We ran r2SCAN+rVV10 on the reaction N-H* + SiMe3(OMe) → N-SiMe3* + MeOH (first ligand exchange) on β-Si₃N₄(0001) surface with 6.0 NH₂/nm² and 6.0 NH/nm² (1.50 nm² cell) and found that its d(H–O) at the TS (bond formed) is 1.83 Å, its d(Si–N) at the TS (bond formed) is 1.84 Å, its TS bond length of the N–H bond that is cleaved is 1.04 Å, its TS bond length of the Si–O bond that is cleaved is 2.55 Å and its lower bound on the imaginary mode frequency at the first-order saddle point is 109 cm⁻¹. We ran r2SCAN+rVV10 on the reaction Hf* + 4 F* + 3 HI(g) → Hf vacancy + HfFI3(g) + 3 HF(g) at a top Hf atom (originally bonded to 6 F) on HfF₄(100) facet (1.52 nm² cell) (remark: this method missed its lab check on which materials etch) and found that its overall ΔE per removed atom is 4.62 eV. We ran PBEsol (partly with r2SCAN force constants) + 3- and 4-phonon and isotope scattering on β-gallium oxide in C2/m, monoclinic (remark: not checked against measurements; the longest shear waves are probably too slow) and found that its average scattering rate τ⁻¹ of 1 THz phonons at 300 K is 17 ns⁻¹. When Ag adatom on bare TiN(111), Ti-terminated is calculated with transition-state theory on r2SCAN+rVV10 with rev-vdW-DF2's prefactor (remark: this method missed its lab check on barriers; the program warned about an electronic state; the slab's magnetism may be an artefact; only a scale, as the barrier is under 3 kT), the jump rate per path along the easiest diffusion direction at 25 °C is 5.8e+10 s⁻¹, the jump rate per path along the easiest diffusion direction at 100 °C is 1e+11 s⁻¹, the jump rate per path along the easiest diffusion direction at 250 °C is 2e+11 s⁻¹ and the jump rate per path along the easiest diffusion direction at 400 °C is 2.9e+11 s⁻¹. When gaseous Ti(NMe2)(OH)3 is calculated with PBE0-D3(BJ), the d(Ti-N), centre to ligand is 1.874 Å, the d(Ti-O), centre to ligand is 1.816 Å, the IAO atomic charge at the Ti center is 1.51 e and the q_Bader(Ti), central atom is 2.29 e. We ran transition-state theory on r2SCAN+rVV10 on the reaction Si-O + H2O → Si-OH + H-O of one molecule with one Si-O bond in amorphous ZrSiO4 (at one 1.58 Å bond picked as typical, with the attacked Si bonded to 4 O, and the leaving O to 1 Si and 1 Zr at an angle of 140° to the bond) (remark: not checked against measurements; a learned potential made the glass; other bonds change too; includes the molecule's move from another atom, where it may react more easily; the attacked bond doesn't fully break; no tunnelling or back reaction) and found that its log10 of the frequency factor in s⁻¹ at 25 °C, zero-point term included is 14.7, its log10 of the frequency factor in s⁻¹ at 400 °C, zero-point term included is 13.7 and its log10 of the frequency factor in s⁻¹ at 900 °C, zero-point term included is 13.4. When a Co self-adatom on Co(0001) with 25 at.% Ge in the outermost layer is calculated with RPBE (remark: the added element's arrangement is assumed), the nearest-neighbor Co distance at the lowest-energy site is 2.29 Å, the vertical adatom height in the most favourable adsorption site, referenced to the clean surface's outermost atom is 1.46 Å, the Bader charge at the most stable site is 0.09 e and the absolute value of the Hirshfeld-projected spin moment on the adatom, most stable site is 2.15 Bohr magnetons. When the reaction Ta-O + H2O → Ta-OH + H-O of one molecule with one Ta-O bond in vitreous Ta₂O₅ (at one 2.05 Å bond picked as typical, with the attacked Ta bonded to 6 O, and the leaving O to 3 Ta at angles of 108° and 124° to the bond, at the transition state) is calculated with r2SCAN+rVV10 (remark: a learned potential made the glass; other bonds change too; the attacked bond doesn't fully break; a higher saddle may lie on the way), the Bader atomic charge Q of the attacked tantalum centre is 2.91 e, the partial charge (Bader) on the leaving O is -1.32 e, the Bader effective charge of the O atom originating from the molecule is -1.27 e and the q_Bader(transferred H) is 0.64 e. We ran DFT (r2SCAN) on a boron substitutional on magnesium paired with interstitial hydrogen (B_Mg–Hᵢ) in cubic magnesium oxide in Fm3̄m, cubic (charge 0, C3v symmetry, local vibrational mode: the highest of 4, mainly a stretch of B-H) and found that its H→D isotope shift of the defect's harmonic vibrational frequency is -807.8 cm⁻¹, its ν(H)/ν(D) (harmonic, H → D at the defect) is 1.360 and its ¹¹B→¹⁰B isotope shift of the harmonic frequency for the defect's B atom is 11.5 cm⁻¹. When polar orthorhombic (Pca21) ZrO2 with Ca on 3.12% of the cation sites and Mo on 3.12% of the cation sites (stress-free, one quasi-random Zr30CaMoO64 cell, uniform polarization reversal through the tetragonal structure) is calculated with r2SCAN+rVV10, the transition-state cell volume normalised by the number of cation sites is 34.20 Å^3 and the calculated bandgap (at the transition state) is 2.5 eV. When SiH2(NEt2)2 adsorbed on bare Mo(110) (coverage 0.65 per nm², reacted: split into SiC8H21N2 (on Mo) and H (on Mo), 1 C-H bond opened) is calculated with rev-vdW-DF2 (remark: the same calculation in r2SCAN+rVV10 missed its lab check; other products may be lower), the E_ads for reactive adsorption from the gas phase (negative if exothermic) is -3.59 eV. When an O atom (bonded to 2 Ga and 1 Zn; 2.78 Å from the defect) at an O vacancy (charge 0; the missing O was bonded to 2 Ga and 1 Zn; nearest metals Ga at 1.5 Å, Ga at 1.7 Å, Zn at 2.2 Å, Ga at 3.2 Å and Ga at 3.3 Å) in amorphous gallium zinc oxide with an atomic Ga:Zn ratio of 2:1 is calculated with DFT (r2SCAN) (remark: such values missed their lab check; a learned potential made the glass), the electric quadrupole coupling constant C_Q of the O-17 nucleus is 3.90 MHz and the EFG asymmetry parameter η is 0.58. We ran RPBE//rev-vdW-DF2 on the reaction TiBr₄(gas) + 6 SiHCl₃(gas) ⟶ TiSi₂(solid) + 4 SiCl₄(gas) + 4 HBr(gas) + 2 HCl(gas) (remark: this method missed its lab check, putting depositions too far uphill) and found that its ZPE-uncorrected reaction energy (electronic energies only) is 5.04 eV, its reaction free energy at 200 °C with each gas at 1 bar is 3.46 eV, its reaction free energy at 300 °C with each gas at 1 bar is 3.17 eV and its reaction free energy at 400 °C with each gas at 1 bar is 2.88 eV. We ran HSE06 on r2SCAN+rVV10 geometries on polar orthorhombic (Pca21) HfO2 with Y on 6.25% of the cation sites and compensating vacancies on 1.56% of the O sites ((001) film at -1% biaxial strain, one quasi-random Hf30Y2O63 cell) (remark: not checked against measurements) and found that its calculated bandgap (counting any defect levels) is 4.9 eV. We ran B2GP-PLYP-D3(BJ)//ωB97X-D3(BJ) on the gas-phase dissociative ionization e⁻ + BMe2Cl → BMeCl⁺ + CH3 + 2 e⁻ (remark: not checked against measurements) and found that its thermodynamic threshold (T = 0 K) is 11.03 eV. When an O atom (in C3H7O2; bonded to C, and to Si of the surface) of reacted EtCOOH (turned into C3H7O2 (with H from the slab, on Si)) on Si₀.₅Ge₀.₅(100)-(2×1):H with one H per dimer atom (coverage 0.82 per nm²) is calculated with HSE06 ΔSCF on r2SCAN+rVV10 geometries (remark: one random arrangement of the alloy; other products may be lower), the O 1s core ionization energy (relative to the vacuum level of the surface with no adsorbate, calibrated using one experimental peak) is 536.35 eV. We ran scalar-relativistic MP2 on the isolated neutral Cu–Rh diatomic system (lowest electronic state found, classical scattering by the repulsive part of the potential, by centre-of-mass energy) (remark: not checked against measurements) and found that its diffusion cross-section Q⁽¹⁾ at E = 100 eV is 3.94 Å², its diffusion cross-section Q⁽¹⁾ at E = 300 eV is 2.52 Å² and its diffusion cross-section Q⁽¹⁾ at E = 1000 eV is 1.41 Å². We ran optB88-vdW//rev-vdW-DF2 on Co(cyclo[CCHCHCHCH])(CO)₂* → Co(CO)₂* + cyclo[CCHCHCHCH]* on the Al/Co-terminated CoAl(110) surface (remark: this method puts whole depositions too far uphill) and found that its ΔrE for separately adsorbed species is 0.58 eV. When polar orthorhombic (Pca21) Hf0.5Zr0.5O2 with Cd on 6.25% of the cation sites and compensating vacancies on 3.12% of the O sites (stress-free, one quasi-random Hf15Zr15Cd2O62 cell, single domain, axis 1 the long one and 3 along the polarization as counted from fluorite) is calculated with hybrid DFT (HSE06) (remark: not checked against measurements), the piezoelectric tensor element e33 is -0.95 C/m2, the piezoelectric tensor element e31 is -1.38 C/m2, the piezoelectric tensor element e32 is -1.42 C/m2, the piezoelectric tensor element e15 is -0.19 C/m2 and the piezoelectric tensor element e24 is 0.49 C/m2. We ran hybrid DFT (HSE06) on polar o-phase ZrO₂ with Ce on 6.25% of cation sites, the dopants occupying neighbouring cation planes one after another, perpendicular to the Pca2_1 c axis (stress-free, Zr30Ce2O64 cell) (remark: not checked against measurements) and found that its Hill-averaged bulk modulus is 206 GPa and its shear modulus (Voigt–Reuss–Hill average) is 104 GPa. We ran r2SCAN+rVV10 on O-covered Ru(101̄0) at a coverage of 4.4 O atoms/nm², starting from the clean surface (0.92 nm² cell) (remark: r2SCAN+rVV10's magnetism here may be an artefact) and found that its mean Bader charge per added oxygen atom bonded to 3 Ru is -0.90 e and its mean O-Ru bond length for added oxygen bonded to 3 Ru is 2.007 Å. We ran rev-vdW-DF2//r2SCAN+rVV10 on hexafluoroacetylacetone (enol) adsorbed on bare monoclinic WO3(001) (coverage 0.92 per nm², intact) (remark: not checked against measurements) and found that its binding energy to the surface (negative if bound) is -0.74 eV. We ran r2SCAN+rVV10//rev-vdW-DF2 on the dissociation of adsorbed RuCl₂(CO)₃ into adsorbed RuCl(CO)₃ and adsorbed Cl on the Ru/Si-terminated (110) surface of CsCl-type RuSi (remark: the same calculation in rev-vdW-DF2 missed its lab check) and found that its ETS − EIS, with the adsorbed reactant as initial state is 0.27 eV and its apparent activation energy relative to the gas-phase reactant is -3.10 eV. We ran DFT (PBEsol) on V_O in rhombohedral indium gallium zinc oxide in R3m, rhombohedral (ordered model, (1 Zn + 3 In)-coordinated O site, neutral) (remark: a lower structure may have been missed; this charge state may not be the stable one) and found that its d(vacancy–Zn) for the closest Zn is 1.77 Å and its vacancy–In distance (3 nearest In atoms) is 2.17 Å.